Calculated properties

Q: What does PBEsol on r2SCAN geometries give for vacancy-mediated migration of silver in OsAl in Pm-3m (Os-site species + V_Os pair, chemical-potential range cut off by elemental precipitation or spontaneous vacancies, stability against other compounds not imposed) (remark: the same calculation in r2SCAN missed its lab check; an upper bound; diffusion in real samples may be far faster)?
A: The activation energy for diffusion including vacancy formation in the osmium-rich limit is 4.31 eV and the activation energy for diffusion including vacancy formation in the aluminum-rich limit is 3.60 eV.

Task: estimate the HSE06 result for a substitutional vanadium impurity at the hafnium site in zircon-type HfSiO4 (charge 0, spin 1/2, about D2d symmetry, nucleus: O with 1 Si at 1.63 Å, 1 Hf at 2.11 Å and 1 V at 2.17 Å, 2.17 Å from the atom with the most spin, mean of 4 alike).
Answer: Fermi contact hyperfine coupling a_iso of ¹⁷O 6.37 MHz, A_dip(¹⁷O) (A∥ = A_iso + 2A_dip) 3.82 MHz, ¹⁷O nuclear quadrupole coupling e²Qq/h 4.05 MHz, ηQ 0.50, local spin population from Voronoi analysis -0.023 electrons and s-orbital spin population in the atom's PAW sphere -0.001 electrons

Q: What does r²SCAN give for an O atom (bonded to 2 Ga and 2 Zn; 3.96 Å from the defect) at interstitial H (charge -1; as a hydroxyl; nearest metals Zn at 2.2 Å, Zn at 2.3 Å, Zn at 2.4 Å, Zn at 2.5 Å and Zn at 2.8 Å) in amorphous GaZnO_x (Ga/Zn = 1/1) (remark: such values missed their lab check; a learned potential made the glass; metals trap two of the electrons; includes a lasting rearrangement of the glass)?
A: The ¹⁷O quadrupolar coupling constant C_Q is -1.80 MHz and the asymmetry parameter η of the electric field gradient tensor is 0.68.

Task: estimate the ωB97M-V/SMD//B3LYP-D4 result for Si–N bond cleavage in the silicon nitride cluster model SiH(OH)2-NHSiH3 by F⁻ with NH4⁺ in aqueous solution (3 extra explicit H2O, [preassociated etchant] = 1 M, associative mechanism) (remark: this method missed its lab check).
Answer: free energy of the product complex with respect to the isolated reactants at 25 °C -8.0 kJ/mol

Q: What does TASK give for Ga-vacancy defect near the interface of a pseudomorphically strained Al0.25Ga0.75N epilayer on GaN(0001) (d = 4.2 Å from interface 2 into GaN, (000-1) N-face of GaN abutting Al0.25Ga0.75N, NN: 4 N) (remark: one site in one model; the same calculation in HSE06 missed its lab check)?
A: The U_eff = E(q+1) + E(q−1) − 2E(q) at q = -1 is 0.43 eV and the U_eff = E(q+1) + E(q−1) − 2E(q) at q = -2 is 0.43 eV.

Task: estimate the harmonic transition-state theory on r2SCAN+rVV10//rev-vdW-DF2 result for the reaction Ni(iPr-amd)2* → Ni(CH3CH(CH3)NC(CH3)NC(CH3)CH3)(iPr-amd)* + H* on Al/Ni-terminated NiAl(110) precovered with 12.2 Al per nm² (1.64 nm² cell, iPr-amd: N,N'-diisopropylacetamidinate) (remark: the same calculation in rev-vdW-DF2 missed its lab check on clean surfaces' barriers; the surface itself rearranges; may be too fast, as any rise to the separated fragments isn't counted).
Answer: log₁₀ of the forward rate constant kf (s⁻¹) at 200 °C 5.4, log₁₀ of the forward rate constant kf (s⁻¹) at 300 °C 6.7, log₁₀ of the forward rate constant kf (s⁻¹) at 400 °C 7.7 and base-10 logarithm of the reactive sticking coefficient at 300 °C 0.0

Q: What does LC-ωPBE-D3(BJ)/SMD//B3LYP-D4 give for the aqueous cleavage of the Ti-N bond of Ti(OOH)(OH)2-NHTi(OH)3 (a cluster model of titanium nitride in peroxide) by HF with H3O⁺ (microsolvated by 3 additional H2O, c(preassociated etchant) = 1 mol/L, entering ligand first adds to the metal center) (remark: this method missed its lab check; the change with temperature is unreliable; the metal has fewer neighbors than in many solids, so may react far more easily than its film; the metal may hold too few waters; ωB97M-V's barriers on metals are below measured ones; forms with a further bridge, which can be much lower, were left out)?
A: The per-bond log10 TST rate (rate in s⁻¹) for 1 M preassociated etchant at T = 80 °C is 7.6.

Task: estimate the HSEsol result for Se_O in wurtzite ZnO (energetically preferred configuration in each charge state) (remark: not checked against measurements).
Answer: (+1/+2) CTL above the VBM 0.30 eV, pressure coefficient of the energy separation from the VBM up to the (+2/+1) level -29 meV/GPa and rate of change with pressure of EC − ET for the (+2/+1) level 44 meV/GPa

Q: What does rev-vdW-DF2//r2SCAN+rVV10 give for the reaction Hf* + 4 F* + 2 NH3(g) → Hf vacancy + HfF2(NH2)2(g) + 2 HF(g) at a top Hf atom (originally bonded to 6 F; already out on the surface, 6.3 Å from its lattice site) on fluorinated (-111) surface of monoclinic HfO2 with 18.3 F atoms per nm² (surface: rebuilt, cell area: 1.31 nm²) (remark: r2SCAN+rVV10 missed its lab check on which materials etch; the surface has many rebuilt forms, and lower ones may exist; the surface is metastable, as it has a lower form)?
A: The ΔE_overall per atom removed is 4.34 eV.

Task: estimate the r2SCAN+rVV10 + transition-state theory with a kT/h prefactor result for threefold-coordinated Si atom bonded to two Si and one O, close to the Al2O3/Si(001) interface (0.6 Å into the Si from interface 1, the upper (001) face of Si against Al2O3, total charge 0, reaction: among the atoms of Si-H + HCl, a step that breaks Si-H and O-H and forms Si-Cl, Al-O and H-H) (remark: one path at one site in one model; a more direct path may be much lower; not checked against measurements).
Answer: log10 of the ZPE-corrected forward rate constant in s⁻¹ at 125 °C 0.5 and log10 of the ZPE-corrected forward rate constant in s⁻¹ at 400 °C 5.8

Task: estimate the HISS result for the (Va_Si–H_i) defect complex in β-Si3N4 in P63/m (total magnetic moment 0 μB for q = -1 and 1 μB for q = -2, metastable configuration at q = -1) (remark: one charge is never the lowest (negative U); from an extrapolated curve; such barriers missed their lab check, and real ones can be far lower).
Answer: height of the crossing point above the initial-state minimum in the configuration coordinate diagram, hole capture at q = -2 0.42 eV

Q: What does binary-encounter-Bethe (BEB) theory on G0W0 levels//ωB97X-D3(BJ) give for gaseous SiHClBr (name: bromochlorosilyl radical) (remark: not checked against measurements)?
A: The total ionization cross section at an incident electron energy of 70 eV is 11.3 Å², the total ionization cross section at an incident electron energy of 100 eV is 10.5 Å², the total ionization cross section at an incident electron energy of 200 eV is 7.85 Å², the total ionization cross section at an incident electron energy of 500 eV is 4.37 Å² and the total ionization cross section at an incident electron energy of 1000 eV is 2.59 Å².

Task: estimate the transition-state theory with Eckart tunneling on ωB97M-V//ωB97X-D3(BJ) result for the gas-phase ligand exchange Ti(N(CH3)2)3Cp + AlCl3 → Ti(N(CH3)2)3Cl + AlCpCl2 (remark: not checked against measurements; a lower saddle may exist; a far lower saddle may exist; the pair may be trapped as a complex; another path may be far faster).
Answer: log10(k∞/cm³ molecule⁻¹ s⁻¹) at 100 °C -16.8, log10(k∞/cm³ molecule⁻¹ s⁻¹) at 200 °C -16.6, log10(k∞/cm³ molecule⁻¹ s⁻¹) at 300 °C -16.5 and log10(k∞/cm³ molecule⁻¹ s⁻¹) at 400 °C -16.4

Task: estimate the HISS result for B_Be in alpha-BeO (μ_tot(q = -1) = 0 μB, μ_tot(q = -2) = 1 μB) (remark: it has rearranged away from the named sites; one charge is never the lowest (negative U); one vibration describes it poorly; such barriers missed their lab check, and real ones can be far lower).
Answer: ΔEb for electron capture, q = -1 (classical, from potential energy curves along the configuration coordinate) 0.59 eV

Task: estimate the HSE06 result for the (B_C–S_C) defect complex in 4H-SiC (energetically preferred configuration in each charge state) (remark: not checked against measurements).
Answer: change in defect formation energy at -1.5% volumetric strain under hydrostatic deformation, charge state 0 328 meV, change in defect formation energy at +1.5% volumetric strain under hydrostatic deformation, charge state 0 -322 meV, ΔE_form (-2% biaxial strain, (001) plane, q = 0) 808 meV, ΔE_form (+2% biaxial strain, (001) plane, q = 0) -820 meV, formation energy at -1% strain under [100] uniaxial stress relative to the unstrained crystal, charge state 0, energetically most favourable orientation 148 meV and formation energy at +1% strain under [100] uniaxial stress relative to the unstrained crystal, charge state 0, energetically most favourable orientation -173 meV

Q: What does optB86b-vdW on r2SCAN geometries give for vacancy-mediated migration of bismuth in Nb4N3 in I4/mmm (substituting for Nb, as a complex with a vacant Nb site) (remark: not checked against measurements; activation energies built on it missed their lab check)?
A: The activation energy for migration within the (001) plane is 5.00 eV, the upper bound on the 3D migration barrier is 5.45 eV and the highest transition-state energy among the impurity hops, referenced to the ground-state impurity–vacancy complex is 4.29 eV.